Simulation summary

HfSnGe2O8 (Imm2) | SG4 | mean electron mass 0.27 electron masses